We ran rev-vdW-DF2//r2SCAN+rVV10 on an inhibitor layer of benzenethiol (bound by PhSH → C6H5* + S* + ½ H2) on bare Mo(110) (1.54 nm² cell) (remark: r2SCAN+rVV10 missed its lab check on layers' densities and losses; the first product reacted further; this form may be reached only by further steps) and found that its saturated surface coverage, with filling stopped when sites run out or the energy gain per further molecule is more than 2.0 eV below that of the first is 2.0 molecules per nm².

When an inhibitor layer of butanethiol (bound by BuSH → C4H9S* + H*, opening a bond of the surface) on F/NH-terminated amorphous Si3N4 (4.3 F nm⁻², 4.3 NH nm⁻²) (cell footprint 1.16 nm²) is calculated with HSE06-D3(BJ)//r2SCAN+rVV10 (remark: r2SCAN+rVV10 missed its lab check on layers' densities and losses; one patch of a glass that a learned potential made; sensitive to the site; the slab has a lower form; this layer may not form), the saturated surface coverage, with filling stopped when sites run out or the energy gain per further molecule is more than 1.1 eV below that of the first is 1.7 molecules per nm².

When an inhibitor layer of 1,3-dimethylimidazol-2-ylidene (bound by IMe → C5H7N2* + ½ H2) on bare (0001) face of ruthenium (cell footprint 1.57 nm²) is calculated with RPBE//r2SCAN+rVV10 (remark: r2SCAN+rVV10 missed its lab check on layers' densities and losses), the saturated surface coverage, with filling stopped when sites run out or the energy gain per further molecule is more than 2.0 eV below that of the first is 3.2 molecules per nm².

We ran optB88-vdW//r2SCAN+rVV10 on an inhibitor layer of hexanethiol (bound by HexSH → C6H13S* + ½ H2) on clean TiN (100) facet (cell footprint 1.78 nm²) (remark: r2SCAN+rVV10 missed its lab check on layers' densities and losses) and found that its saturated surface coverage, with filling stopped when sites run out or the energy gain per further molecule is more than 0.9 eV below that of the first is 5.6 molecules per nm².

When an inhibitor layer of pyrrole (bound by pyrrole + OH* → C4H4N* + H2O) on amorphous SiO2 with 4.1 OH per nm² (1.45 nm² cell) is calculated with r2SCAN+rVV10 (remark: this method missed its lab check on layers' densities and losses; one patch of a glass that a learned potential made; the full layer is unfavourable at 200 °C and 100 Pa; the slab has a lower form; this layer may not form), the saturated surface coverage, with filling stopped when sites run out or the energy gain per further molecule is more than 0.6 eV below that of the first is 2.8 molecules per nm².

We ran r2SCAN+rVV10 on an inhibitor layer of 1,2-ethanedithiol (bound by ethanedithiol + OH* → C2H5S2* + H2O) on amorphous HfO2 with 6.7 OH/nm² (cell footprint 1.19 nm²) (remark: this method missed its lab check on layers' densities and losses; one patch of a glass that a learned potential made; the full layer is unfavourable at 200 °C and 100 Pa) and found that its saturated surface coverage, with filling stopped when sites run out or the energy gain per further molecule is more than 0.7 eV below that of the first is 3.3 molecules per nm².

When an inhibitor layer of butylphosphonic acid (bound by BuPO3H2 → PC4H10O3* + ½ H2) on bare (111) face of copper (cell footprint 1.48 nm²) is calculated with r2SCAN+rVV10 (remark: this method missed its lab check on layers' densities and losses), the saturated surface coverage, with filling stopped when sites run out or the energy gain per further molecule is more than 1.0 eV below that of the first is 5.4 molecules per nm².

We ran optB88-vdW//r2SCAN+rVV10 on an inhibitor layer of 1,3-diisopropylimidazol-2-ylidene (bound by IiPr → C9H15N2* + ½ H2) on bare (110) face of tungsten (cell footprint 1.48 nm²) (remark: r2SCAN+rVV10 missed its lab check on layers' densities and losses) and found that its saturated surface coverage, with filling stopped when sites run out or the energy gain per further molecule is more than 2.0 eV below that of the first is 2.0 molecules per nm².